First-principles data

r²SCAN predicts that V_Si close to the interface between nitrided SiO<sub>2</sub> and the polar faces of 4H-SiC (5.8 Å into the 4H-SiC from interface 1, the Si face, (0001), of 4H-SiC against nitrided SiO2, at a site bonded to 4 C) (remark: one site in one model; the defect moves or rebonds away from this site; the same calculation in HSE06 missed its lab check) has a defect effective U parameter centered on charge state -1 of 0.44 eV.
HSE gives Sb on Si's site near the interface of SiO2 on Si(001) (model 3) (1.2 Å into the amorphous SiO2 from interface 2, at a site bonded to 4 O) (remark: one site in one model; includes a wider rearrangement of the stack; not converged with the cell's size; this method missed its lab check) a defect effective U parameter centered on charge state 0 of 0.34 eV.